compound; theory; remark; minimum Mo-Mo bond length between adsorbate and surface [angstrom]; shortest interfacial F–Mo bond, adsorbate F to surface Mo [angstrom]; maximum Mo-F bond length within the adsorbate [angstrom]
MoF4 on Mo(321); rev-vdW-DF2; some starts fell apart, so it may be short-lived; 2.56; 2.09; 2.09